Computed values

WC predicts that rock-salt BaO in Fm-3m has a calculated energy gap of 1.95 eV. Experiment gives it a band gap of 3.8 eV.
DFT-PBEsol gives Ni2In in Fd-3m a bulk modulus B0 of 159 GPa.
DFT-r2SCAN gives Li2InGaSe4 in I-42m (remark: doubtful) a reciprocal of the direction-averaged inverse hole effective mass of 0.502 m₀.
DFT-r2SCAN gives MgCO3 in P321 (uniaxial strain ∥ [0001]: +2%, transverse dimensions constant) a ⟨dNN⟩ of 1.456 angstrom, a shortest center-to-vertex distance in the Mg coordination polyhedron of 2.104 angstrom and a longest Mg–neighbour distance in the first coordination sphere of 2.143 angstrom.
DFT-PBEsol gives Sn3SiGe4 in Cm (at 2 GPa) an average DOS within approximately ±0.2 eV of the Fermi level of 0.118 states/eV per atom.
OFR2 predicts that body-centered cubic Mo (ε_biax = +1.6% in the (111) plane) (remark: doubtful) has an E(ε) − E(0) of 10.54 meV atom⁻¹.
WC gives Cu3Ni in Pmmm an average DOS within approximately ±0.2 eV of the Fermi level of 0.527 states/eV per atom and an average Fermi velocity of 4.714 10⁵ m/s.
PBEsol+D3 gives Cd3Hg2S5 in R3m (-1% uniaxial strain along [0001]) an E(ε) − E(0) of 0.425 meV atom⁻¹ and a tension-positive uniaxial stress of -0.549 GPa.
PET-OMAD-S (machine-learned potential) predicts that CuAg5 in P4/mmm has a lowest zone-centre optic mode frequency (negative when imaginary) of 63.98 cm-1.
r2SCAN+D3(BJ) gives K2PBr5 in C2 a reciprocal of the direction-averaged inverse hole effective mass of 1.682 m₀.
MN15-L gives AgKTe in P-6m2 an average electron effective mass of 0.09 m₀.
RPA@r2SCAN gives Hf2H4SeS3 in Cm (remark: doubtful: the cell and its end members may not have kept one structure) a mixing enthalpy with respect to C2/m HfH2Se2 and C2/m HfH2S2 of 3.120 meV atom⁻¹.
PET-OMat-S (machine-learned potential) gives InAuTe4 in C2/m (ε_biax = +3% in the (001) plane) (remark: doubtful: the cell's symmetry or starting geometry may have kept it from a lower structure; without LO-TO splitting) a top zone-centre optical mode of 126 cm-1.
DFT-HSE06 gives KCsH2Cl4 in I422 a calculated smallest valence-to-conduction band gap at the same k-point of 6.529 eV.
vdW-DF2 gives MoVN in P4/nmm an average DOS within approximately ±0.2 eV of the Fermi level of 0.686 states/eV per atom.
DFT-PBEsol gives Pd2CaPSi in I4mm (with the lattice vectors of CaPd2PAs) a calculated energy gap of 0.00 eV.